First-principles data

| formula | space group | method | remark | ΔE_mix vs. Cm MgZn5S5Se and Cm MgHg5S5Se [meV per atom] |
|---|---|---|---|---|
| MgZn2Hg3S5Se | Cm | LAK | doubtful: it includes the strain energy of another functional's geometry | 11.29 |